DFT results

crystal; space group; case; theory; remark; result
Cu3Au-type ScIr3; -; relaxed using the r2SCAN functional; HSE06 + Boltzmann transport with a constant mean free path; the same calculation in r2SCAN missed its lab check; "295 K Hall concentration (unsigned, from the mean Hall coefficient) 13.2 ×10²² cm⁻³; μ_H(295 K) per nm of mean free path 0.653 cm2/V·s"
Bi2Nb3S6; P63/mcm; r2SCAN structure; r2SCAN + Boltzmann transport with a constant mean free path; this method missed its lab check; "295 K Hall concentration (unsigned, from the mean Hall coefficient) 0.438 ×10²² cm⁻³; μ_H(295 K) per nm of mean free path 4.15 cm2/V·s"
Li2AgSn; F-43m; relaxed using the r2SCAN functional; HSE06 + Boltzmann transport with a constant mean free path; the same calculation in r2SCAN missed its lab check; "295 K Hall concentration (unsigned, from the mean Hall coefficient) 2.59 ×10²² cm⁻³; μ_H(295 K) per nm of mean free path 1.98 cm2/V·s"
Chevrel-phase YMo6S8; R-3; relaxed using the r2SCAN functional; PBEsol + Boltzmann transport with a constant mean free path; "the same calculation in r2SCAN missed its lab check; so anisotropic that a polycrystal's value can lie far from the mean"; "295 K Hall concentration (unsigned, from the mean Hall coefficient) 0.337 ×10²² cm⁻³; μ_H(295 K) per nm of mean free path 3.91 cm2/V·s"
ZrCo6Ge6; P6/mmm; r2SCAN structure; r2SCAN with spin–orbit coupling + Boltzmann transport with a constant mean free path; "the same calculation in r2SCAN missed its lab check; so anisotropic that a polycrystal's value can lie far from the mean"; "295 K Hall concentration (unsigned, from the mean Hall coefficient) 2.81 ×10²² cm⁻³; μ_H(295 K) per nm of mean free path 1.44 cm2/V·s"
AuIn2; Fm-3m; r2SCAN structure; LAK + Boltzmann transport with a constant mean free path; the same calculation in r2SCAN missed its lab check; "295 K Hall concentration (unsigned, from the mean Hall coefficient) 5.70 ×10²² cm⁻³; μ_H(295 K) per nm of mean free path 0.959 cm2/V·s"
Rh2Si; Pnma; r²SCAN geometry, b < a < c setting; HSE06 + Boltzmann transport with a constant mean free path; the same calculation in r2SCAN missed its lab check; "295 K Hall concentration (unsigned, from the mean Hall coefficient) 3.01 ×10²² cm⁻³; μ_H(295 K) per nm of mean free path 1.29 cm2/V·s"
ZrCuGa; P63/mmc; r2SCAN structure; r2SCAN + Boltzmann transport with a constant mean free path; "this method missed its lab check; the lattice has imaginary phonons at 295 K in one or more functionals"; "295 K Hall concentration (unsigned, from the mean Hall coefficient) 3.05 ×10²² cm⁻³; μ_H(295 K) per nm of mean free path 1.91 cm2/V·s"
La5RuPb3; P63/mcm; r2SCAN structure; HSE06 + Boltzmann transport with a constant mean free path; "the same calculation in r2SCAN missed its lab check; the mean Hall coefficient's sign depends on the scattering that is assumed; so anisotropic that a polycrystal's value can lie far from the mean"; "295 K Hall concentration (unsigned, from the mean Hall coefficient) 2.72 ×10²² cm⁻³; μ_H(295 K) per nm of mean free path 0.613 cm2/V·s"
delta-Ni2Al3; -; relaxed using the r2SCAN functional; LAK + Boltzmann transport with a constant mean free path; the same calculation in r2SCAN missed its lab check; "295 K Hall concentration (unsigned, from the mean Hall coefficient) 1.86 ×10²² cm⁻³; μ_H(295 K) per nm of mean free path 2.30 cm2/V·s"
Li3Zn2Sn4; P63/mmc; r2SCAN structure; HSE06 + Boltzmann transport with a constant mean free path; the same calculation in r2SCAN missed its lab check; "295 K Hall concentration (unsigned, from the mean Hall coefficient) 0.503 ×10²² cm⁻³; μ_H(295 K) per nm of mean free path 3.86 cm2/V·s"
Lu2Ni2In; Cmmm; r2SCAN structure, axes c < a < b; HSE06 + Boltzmann transport with a constant mean free path; "the same calculation in r2SCAN missed its lab check; so anisotropic that a polycrystal's value can lie far from the mean"; "295 K Hall concentration (unsigned, from the mean Hall coefficient) 4.73 ×10²² cm⁻³; μ_H(295 K) per nm of mean free path 1.00 cm2/V·s"
Ba3Ga2Al3; P63/mmc; r2SCAN structure; r2SCAN with spin–orbit coupling + Boltzmann transport with a constant mean free path; the same calculation in r2SCAN missed its lab check; "295 K Hall concentration (unsigned, from the mean Hall coefficient) 0.687 ×10²² cm⁻³; μ_H(295 K) per nm of mean free path 2.91 cm2/V·s"
Bi5Cu4S10; C2/m; r2SCAN-optimized geometry with lattice parameters b < c < a; r2SCAN with spin–orbit coupling + Boltzmann transport with a constant mean free path; "the same calculation in r2SCAN missed its lab check; so anisotropic that a polycrystal's value can lie far from the mean"; "295 K Hall concentration (unsigned, from the mean Hall coefficient) 0.382 ×10²² cm⁻³; μ_H(295 K) per nm of mean free path 2.37 cm2/V·s"
LaAl2Ge2; P-3m1; relaxed using the r2SCAN functional; r2SCAN with spin–orbit coupling + Boltzmann transport with a constant mean free path; "the same calculation in r2SCAN missed its lab check; so anisotropic that a polycrystal's value can lie far from the mean"; "295 K Hall concentration (unsigned, from the mean Hall coefficient) 1.09 ×10²² cm⁻³; μ_H(295 K) per nm of mean free path 3.11 cm2/V·s"
I; Immm; r2SCAN structure, axes a < b < c; HSE06 + Boltzmann transport with a constant mean free path; "the same calculation in r2SCAN missed its lab check; without dispersion, so weakly bound layers or chains may lie too far apart; the lattice has imaginary phonons at 295 K in one or more functionals; so anisotropic that a polycrystal's value can lie far from the mean; numerically unsure, as it hardly conducts in one direction"; 295 K Hall concentration (unsigned, from the mean Hall coefficient) 1.19 ×10²² cm⁻³